Computed values

Calculations on a (10-11)-oriented HfNi6Si6 surface (P6/mmm, No. 191) (thickness t = 11.1 Å) with SevenNet-0 (machine-learned potential) yield a surface energy of 1.17 J m⁻².
Calculations on a (100)-oriented Pd7Ni5 surface (C2/m, No. 12) (thickness t = 16.3 Å) with MEAM (force field) yield a surface energy of 1.67 J m⁻².
With vdW-DF-cx, we obtain for ordered Sr3Al0.5In0.5O (Fm-3m, No. 225) a ΔH_f of -1.44 eV atom⁻¹.
Calculations on a (010)-oriented Pd3Sb2 surface (Ibam, No. 72) (thickness t = 21.7 Å) with r²SCAN+rVV10 yield an electronic DOS in a window of about ±0.2 eV centered on the Fermi energy of 0.377 states/eV per atom.
Calculations on TiNiCu2 (P4/nmm, No. 129) with EAM (force field) (remark: doubtful: it relaxed to a cell whose proportions differ from the given one's by over 8%; without LO-TO splitting) yield a maximum zone-center phonon frequency (no LO-TO splitting) of 262 cm-1.
With PBEsol, we obtain for RbNaZnS2 (C2/c, No. 15) (remark: without LO-TO splitting) a maximum zone-center phonon frequency (no LO-TO splitting) of 326 cm-1.
With PBEsol, we obtain for the point defect Ni_Co in YCoGa5 (P4/mmm, No. 123) (site fraction 1/4) a ΔE_sub of 0.07 eV.
Calculations on the neutral point defect V_N (next to 4 Ti) in HfTi2N4 (Cmcm, No. 63) (cell size N_atoms = 42) with HSE06 yield an electronic DOS in a window of about ±0.4 eV centered on the Fermi energy of 0.073 states/eV per atom.
Calculations on a (110)-oriented IrPdCuGa surface (F-43m, No. 216) (thickness t = 10.6 Å) with HSE06 (remark: doubtful: it includes the strain energy of another functional's geometry) yield a surface energy of 1.75 J m⁻².
With PET-OMat-S (machine-learned potential), we obtain for SrY2Te4 (Cmcm, No. 63) a K_0 of 38 GPa.
Calculations on a (110)-oriented Fr2Ni3Te4 surface (Fmmm, No. 69) (thickness t = 11.4 Å) with r²SCAN+rVV10 yield a workfunction of 3.18 eV.
Calculations on a neutral As vacancy (site 2 of 5) in In6Ga2P3As5 (P1) (32-atom cell) with r2SCAN (remark: doubtful: the moment doesn't fit the electron count, so bands are partly filled on this k-mesh) yield a calculated largest spacing between adjacent energy levels near the Fermi level of 0.302 eV and a calculated occupied-unoccupied gap of 0.000 eV.
With PBEsol, we obtain for a (001)-oriented Fe2Al3 surface (I4/mmm, No. 139) (thickness t = 21.4 Å) a surface energy of 1.26 J m⁻².
Calculations on CdI2-type hafnium(IV) telluride with TM yield an electronic DOS in a window of about ±0.4 eV centered on the Fermi energy of 0.251 states/eV per atom.
Calculations on a (110)-oriented RuPt surface (P4/mmm, No. 123) (thickness t = 7.6 Å) with PBEsol yield a surface energy of 2.78 J m⁻².
Calculations on Cr-site vanadium in cubic Laves phase NbCr2 (site fraction 1/16) with LDA (remark: doubtful: it includes the strain energy of another functional's geometry) yield a ΔE_sub of -0.22 eV.
Calculations on the neutral point defect V_Ge in NaGeCl3 (R3c, No. 161) (cell size N_atoms = 30) with r²SCAN50 yield a calculated occupied-unoccupied gap of 5.099 eV.
Calculations on SrRuSn3 (I4mm, No. 107) with PET-OMat-S (machine-learned potential) (remark: doubtful: the cell is unstable against strain in DFT) yield a C44 of 14.72 GPa, a ν_VRH of 0.367, a polycrystalline longitudinal elastic wave velocity v_l of 3.488 km/s, a polycrystalline transverse sound velocity of 1.597 km/s and a θ_D from elastic constants of 179.3 K.
With r²SCAN+SOC, we obtain for a neutral H interstitial in Au8Cu3 (C2/m) (33-atom cell) an electronic DOS in a window of about ±0.4 eV centered on the Fermi energy of 0.284 states/eV per atom.
Calculations on the neutral point defect V_O in Ba2IrO4 (P4/mmm, No. 123) (supercell size: 28 atoms, reference: pure elements) with LDA (remark: not the ground state; doubtful: it includes the strain energy of another functional's geometry) yield an energy of formation of 4.04 eV.
Calculations on vanadium(II) selenide (VSe) (Cmcm, No. 63) with HSE06 yield a calculated largest spacing between adjacent energy levels near the Fermi level of 2.462 eV, a calculated occupied-unoccupied gap of 2.462 eV and a highest spin magnetic moment among all atomic sites of 2.561 Bohr magnetons.
Calculations on a (010)-oriented CsGaCl3 surface (P-1, No. 2) (thickness t = 6.6 Å) with r2SCAN yield a CBM depth below vacuum of 1.62 eV.
With PBEsol, we obtain for ScTiCu4GaAl (P4/mmm) an electronic DOS in a window of about ±0.4 eV centered on the Fermi energy of 0.316 states/eV per atom.
Calculations on a (111)-oriented Mn3Pt surface (Pm-3m, No. 221) (thickness t = 4.1 Å) with HSE06 (remark: doubtful: the result may have an error that comes from the set-up or the analysis) yield a highest spin magnetic moment among all atomic sites of 3.706 Bohr magnetons.